Calculated properties

Compound, Space group, System, Theory, Remark, Result
zinc-blende aluminum antimonide, -, "arsenic-on-antimony substitution, using elemental reference phases for the atomic chemical potentials", r²SCAN+rVV10 with HSE06 band edges, not checked against measurements, formation energy ΔE_f with the Fermi level at the center of the bandgap -0.53 eV; ground-state defect charge for E_F − E_V = E_g/2 0.00 e
cubic carbon, "Fd-3m, cubic", "erbium substitutional, using elemental reference phases for the atomic chemical potentials", r²SCAN with HSE06 band edges, not converged with the cell's size; the guest's 4f shell is frozen; not checked against measurements, formation energy ΔE_f with the Fermi level at the center of the bandgap 15.80 eV; ground-state defect charge for E_F − E_V = E_g/2 -1 e
alpha-germanium selenide, -, "ruthenium-on-germanium substitution, using elemental reference phases for the atomic chemical potentials", rev-vdW-DF2 with HSE06 band edges, not checked against measurements, formation energy ΔE_f with the Fermi level at the center of the bandgap 1.36 eV; ground-state defect charge for E_F − E_V = E_g/2 0.00 e
4H-silicon carbide, -, "lead-on-silicon substitution, at the 2b position with 4 carbon neighbors averaging 1.89 Å away, atoms exchanged with the elements in their pure form", rev-vdW-DF2 with HSE06 band edges, not converged with the cell's size; not checked against measurements, formation energy ΔE_f with the Fermi level at the center of the bandgap 5.01 eV; ground-state defect charge for E_F − E_V = E_g/2 0.00 e
monoclinic arsenic triselenide, -, "boron-on-selenium substitution, Wyckoff 4e, CN = 2 (As), ⟨d⟩ = 2.41 Å, μ = μ(pure element) for each species", r²SCAN+rVV10 with HSE06 band edges, a lower state may be missing; not checked against measurements, formation energy ΔE_f with the Fermi level at the center of the bandgap 1.74 eV; ground-state defect charge for E_F − E_V = E_g/2 -1 e
alpha-gallium oxide, -, "tantalum at an interstitial site, using elemental reference phases for the atomic chemical potentials", rev-vdW-DF2 with HSE06 band edges, a lower state may be missing; an unsure finite-size correction; not checked against measurements, formation energy ΔE_f with the Fermi level at the center of the bandgap -1.30 eV; ground-state defect charge for E_F − E_V = E_g/2 5 e
3R-MoS2, R3m, "Hf on Mo's site, with the pure elements as reservoirs", HSE06, a hybrid suits this metal reservoir poorly; not checked against measurements, "formation energy ΔE_f with the Fermi level at the center of the bandgap -1.20 eV; ground-state defect charge for E_F − E_V = E_g/2 -2 e; E_f(q = -1, E_F = E_VBM) -0.41 eV; E_f(q = -2, E_F = E_VBM) 0.14 eV"
rutile titanium dioxide, -, "vanadium-on-titanium substitution, using elemental reference phases for the atomic chemical potentials", HSE06, a hybrid suits this metal reservoir poorly; not checked against measurements, "formation energy ΔE_f with the Fermi level at the center of the bandgap 1.82 eV; ground-state defect charge for E_F − E_V = E_g/2 0.00 e; E_f(q = +1, E_F = E_VBM) 0.16 eV; E_f(q = 0, E_F = E_VBM) 1.82 eV; E_f(q = -1, E_F = E_VBM) 4.04 eV; E_f(q = -3, E_F = E_VBM) 9.79 eV"
Ge4Se3S, P-1, "La on Ge's site, an ordered alloy, on the 2i site with 1 S + 2 Se neighbours at a mean 2.53 Å, with the pure elements as reservoirs", HSE06, a hybrid suits this metal reservoir poorly; not checked against measurements, "formation energy ΔE_f with the Fermi level at the center of the bandgap -4.25 eV; ground-state defect charge for E_F − E_V = E_g/2 1 e; E_f(q = +1, E_F = E_VBM) -4.98 eV"
hexagonal lanthanum oxide, -, "palladium at an interstitial site, using elemental reference phases for the atomic chemical potentials", r²SCAN with HSE06 band edges, a lower state may be missing; not checked against measurements, formation energy ΔE_f with the Fermi level at the center of the bandgap 3.51 eV; ground-state defect charge for E_F − E_V = E_g/2 1 e
cubic BAs, F-43m, "P on B's site, with the pure elements as reservoirs", HSE06, not checked against measurements, "formation energy ΔE_f with the Fermi level at the center of the bandgap 3.29 eV; ground-state defect charge for E_F − E_V = E_g/2 2 e; E_f(q = +2, E_F = E_VBM) 1.47 eV; E_f(q = +1, E_F = E_VBM) 2.41 eV; E_f(q = 0, E_F = E_VBM) 3.75 eV"
ZB gallium arsenide, -, "sodium at an interstitial site, using elemental reference phases for the atomic chemical potentials", rev-vdW-DF2 with HSE06 band edges, a lower state may be missing; not checked against measurements, formation energy ΔE_f with the Fermi level at the center of the bandgap 0.77 eV; ground-state defect charge for E_F − E_V = E_g/2 1 e
CuAu-I GaAlAs2, -, "erbium-on-gallium substitution, chemically ordered alloy, elemental reservoirs (Δμ_i = 0 for all species)", rev-vdW-DF2 with HSE06 band edges, the guest's 4f shell is frozen; not checked against measurements, formation energy ΔE_f with the Fermi level at the center of the bandgap -0.23 eV; ground-state defect charge for E_F − E_V = E_g/2 0.00 e
Si2ON2, Cmc21, "Ru on Si's site, with the pure elements as reservoirs", HSE06, a hybrid suits this metal reservoir poorly; not checked against measurements, "formation energy ΔE_f with the Fermi level at the center of the bandgap 6.67 eV; ground-state defect charge for E_F − E_V = E_g/2 0.00 e; E_f(q = +1, E_F = E_VBM) 5.21 eV; E_f(q = 0, E_F = E_VBM) 6.67 eV; E_f(q = -1, E_F = E_VBM) 10.25 eV; E_f(q = -2, E_F = E_VBM) 15.32 eV"
fluorite calcium fluoride, -, "indium-on-calcium substitution, using elemental reference phases for the atomic chemical potentials", r²SCAN with HSE06 band edges, not checked against measurements, formation energy ΔE_f with the Fermi level at the center of the bandgap 4.76 eV; ground-state defect charge for E_F − E_V = E_g/2 1 e
wurtzite cadmium selenide, -, "sodium at an interstitial site, using elemental reference phases for the atomic chemical potentials", HSE06, a lower state may be missing; not checked against measurements, "formation energy ΔE_f with the Fermi level at the center of the bandgap -1.28 eV; ground-state defect charge for E_F − E_V = E_g/2 1 e; E_f(q = +1, E_F = E_VBM) -2.08 eV"
zinc-blende GeSi, F-43m, "Mn on Ge's site, with the pure elements as reservoirs", HSE06, a hybrid suits this metal reservoir poorly; not checked against measurements, "formation energy ΔE_f with the Fermi level at the center of the bandgap 1.66 eV; ground-state defect charge for E_F − E_V = E_g/2 -1 e; E_f(q = 0, E_F = E_VBM) 1.75 eV; E_f(q = -1, E_F = E_VBM) 2.21 eV; E_f(q = -2, E_F = E_VBM) 3.07 eV"
ferroelectric lithium tantalate, -, "magnesium at an interstitial site, using elemental reference phases for the atomic chemical potentials", r²SCAN with HSE06 band edges, a lower state may be missing; the guest may have taken a host atom's site; not checked against measurements, formation energy ΔE_f with the Fermi level at the center of the bandgap -3.85 eV; ground-state defect charge for E_F − E_V = E_g/2 2 e
monoclinic tungsten trioxide, "P2_1/c, monoclinic", "sodium at an interstitial site, using elemental reference phases for the atomic chemical potentials", r²SCAN with HSE06 band edges, a lower state may be missing; not checked against measurements, formation energy ΔE_f with the Fermi level at the center of the bandgap -3.79 eV; ground-state defect charge for E_F − E_V = E_g/2 1 e
cubic gallium phosphide, -, "aluminum at an interstitial site, using elemental reference phases for the atomic chemical potentials", r²SCAN with HSE06 band edges, a lower state may be missing; the guest may have taken a host atom's site; not checked against measurements, formation energy ΔE_f with the Fermi level at the center of the bandgap 3.02 eV; ground-state defect charge for E_F − E_V = E_g/2 1 e
zincite (zinc oxide), -, "carbon at an interstitial site, using elemental reference phases for the atomic chemical potentials", r²SCAN with HSE06 band edges, a lower state may be missing; not checked against measurements, formation energy ΔE_f with the Fermi level at the center of the bandgap 3.40 eV; ground-state defect charge for E_F − E_V = E_g/2 2 e
ZnInGaO4, R3m, "Zr on Zn's site, with the pure elements as reservoirs", rev-vdW-DF2 with HSE06 band edges, not checked against measurements, formation energy ΔE_f with the Fermi level at the center of the bandgap -6.26 eV; ground-state defect charge for E_F − E_V = E_g/2 2 e
monoclinic ZrO2, P21/c, "F on O's site, on the 4e site with 3 Zr + 1 O neighbours at a mean 2.21 Å, with the pure elements as reservoirs", rev-vdW-DF2 with HSE06 band edges, not checked against measurements, formation energy ΔE_f with the Fermi level at the center of the bandgap -0.92 eV; ground-state defect charge for E_F − E_V = E_g/2 1 e
monoclinic HZO, "P2_1, monoclinic", "magnesium at an interstitial site, chemically ordered alloy, elemental reservoirs (Δμ_i = 0 for all species)", r²SCAN with HSE06 band edges, a lower state may be missing; not checked against measurements, formation energy ΔE_f with the Fermi level at the center of the bandgap 0.43 eV; ground-state defect charge for E_F − E_V = E_g/2 2 e
monoclinic ScAl7N8, "Cm, monoclinic", "indium-on-scandium substitution, chemically ordered alloy, elemental reservoirs (Δμ_i = 0 for all species)", rev-vdW-DF2 with HSE06 band edges, not checked against measurements, formation energy ΔE_f with the Fermi level at the center of the bandgap 3.65 eV; ground-state defect charge for E_F − E_V = E_g/2 0.00 e
periclase (magnesium oxide), -, "gold at an interstitial site, using elemental reference phases for the atomic chemical potentials", HSE06, a lower state may be missing; not checked against measurements, "formation energy ΔE_f with the Fermi level at the center of the bandgap 10.67 eV; ground-state defect charge for E_F − E_V = E_g/2 1 e; E_f(q = +3, E_F = E_VBM) 5.54 eV; E_f(q = +2, E_F = E_VBM) 6.46 eV; E_f(q = +1, E_F = E_VBM) 7.41 eV; E_f(q = 0, E_F = E_VBM) 12.63 eV"
monoclinic YAl3N4, "Cm, monoclinic", "phosphorus-on-yttrium substitution, chemically ordered alloy, elemental reservoirs (Δμ_i = 0 for all species)", r²SCAN with HSE06 band edges, not checked against measurements, formation energy ΔE_f with the Fermi level at the center of the bandgap 0.13 eV; ground-state defect charge for E_F − E_V = E_g/2 2 e
zinc-blende gallium antimonide, -, "molybdenum-on-gallium substitution, using elemental reference phases for the atomic chemical potentials", r²SCAN+rVV10 with HSE06 band edges, an unsure finite-size correction; not checked against measurements, formation energy ΔE_f with the Fermi level at the center of the bandgap 2.93 eV; ground-state defect charge for E_F − E_V = E_g/2 0.00 e
wurtzite gallium nitride, "P6_3mc, hexagonal", "gold-on-gallium substitution, using elemental reference phases for the atomic chemical potentials", rev-vdW-DF2 with HSE06 band edges, not checked against measurements, formation energy ΔE_f with the Fermi level at the center of the bandgap 6.24 eV; ground-state defect charge for E_F − E_V = E_g/2 0.00 e
zinc-blende boron phosphide, "F-43m, cubic", "copper-on-boron substitution, using elemental reference phases for the atomic chemical potentials", HSE06, not checked against measurements, "formation energy ΔE_f with the Fermi level at the center of the bandgap 3.65 eV; ground-state defect charge for E_F − E_V = E_g/2 -1 e; E_f(q = +1, E_F = E_VBM) 3.60 eV; E_f(q = 0, E_F = E_VBM) 3.88 eV; E_f(q = -1, E_F = E_VBM) 4.64 eV; E_f(q = -2, E_F = E_VBM) 6.16 eV"
1T-HfS2, P-3m1, "interstitial P, with the pure elements as reservoirs", r²SCAN+rVV10 with HSE06 band edges, a lower state may be missing; the guest may have taken a host atom's site; not checked against measurements, formation energy ΔE_f with the Fermi level at the center of the bandgap 1.20 eV; ground-state defect charge for E_F − E_V = E_g/2 3 e
rhombohedral bismuth telluride, -, "chromium-on-bismuth substitution, using elemental reference phases for the atomic chemical potentials", HSE06, a hybrid suits this metal reservoir poorly; not checked against measurements, "formation energy ΔE_f with the Fermi level at the center of the bandgap -0.33 eV; ground-state defect charge for E_F − E_V = E_g/2 0.00 e; E_f(q = 0, E_F = E_VBM) -0.33 eV; E_f(q = -1, E_F = E_VBM) 0.23 eV"